DFT results

| Formula | Space group | Case | Method | Result |
|---|---|---|---|---|
| orthorhombic ordered Ga0.2Al0.8Sb | Imm2 | (010) slab | r2SCAN meta-GGA | adsorption energy of whole CH4 in r2SCAN -0.08 eV |
| β-molybdenum monoboride | Cmcm | (010) slab | r2SCAN+rVV10 | work function 4.68 eV |